{"compound": "Ir", "space_group": "Fm-3m", "system": "randomly placed Ge atoms on Ir sites, 5.8 per 100 lattice sites, atoms at rest, averaged over directions", "method": "PBEsol + Kubo-Greenwood", "residual electrical resistivity [micro-ohm cm]": 25.4, "ρ_res/c (c = defect concentration) [μΩ cm per % of sites]": 4.4}
{"compound": "RuAl", "space_group": "Pm-3m", "system": "random substitution of ruthenium by fluorine, 12% of Ru sites, equivalent to 6.1 per 100 total lattice sites, no thermal vibrations, isotropic average", "method": "r2SCAN + Kubo-Greenwood on PBEsol geometries", "remark": "many defects may have changed form on relaxing; not fully relaxed", "residual electrical resistivity [micro-ohm cm]": 81.7, "ρ_res/c (c = defect concentration) [μΩ cm per % of sites]": 13}
{"compound": "IrAl", "space_group": "Pm-3m", "system": "random substitution of aluminum by titanium, 24% of Al sites, equivalent to 11.8 per 100 total lattice sites, no thermal vibrations, isotropic average", "method": "r2SCAN + Kubo-Greenwood on PBEsol geometries", "remark": "spin-orbit coupling, which is left out, would probably raise it; a cell changed shape, which a film might not allow", "residual electrical resistivity [micro-ohm cm]": 63.0, "ρ_res/c (c = defect concentration) [μΩ cm per % of sites]": 5.3}
{"compound": "Al", "space_group": "Fm-3m", "system": "random substitution of aluminum by arsenic, 12.0 defects per 100 lattice sites, static lattice, directionally averaged", "method": "r2SCAN + Kubo-Greenwood on PBEsol geometries", "residual electrical resistivity [micro-ohm cm]": 20.5, "ρ_res/c (c = defect concentration) [μΩ cm per % of sites]": 1.7}
{"compound": "W", "space_group": "Im-3m", "system": "random substitution of tungsten by tin, 3.0 defects per 100 lattice sites, static lattice, directionally averaged", "method": "PBEsol + Kubo-Greenwood", "remark": "spin-orbit coupling, which is left out, would probably raise it", "residual electrical resistivity [micro-ohm cm]": 26.5, "ρ_res/c (c = defect concentration) [μΩ cm per % of sites]": 8.8}